CaLaAu4 (Imm2) | r²SCAN | cell parameter a 4.663 Å | unit cell dimension b 7.198 Å | length of lattice vector c 8.290 Å | mass density 11.54 g/cc | mean NN distance 2.909 Å
AgAl3As2Te2 (P-4m2) | r²SCAN | cell parameter a 4.140 Å | length of lattice vector c 12.41 Å | mass density 4.635 g/cc | mean NN distance 2.555 Å | minimum first-shell distance around Ag 2.774 Å | longest center-to-vertex distance in the Ag coordination polyhedron 2.774 Å
Sc3Te2S2 (C2/m) | PBEsol | cell parameter a 12.48 Å | unit cell dimension b 3.745 Å | length of lattice vector c 6.868 Å | mass density 4.751 g/cc | mean NN distance 2.659 Å | β (conventional cell) 98.39 degrees
TaNbW6 (Cmmm) | r²SCAN | cell parameter a 6.390 Å | unit cell dimension b 9.046 Å | length of lattice vector c 4.518 Å | mass density 17.51 g/cc | mean NN distance 2.765 Å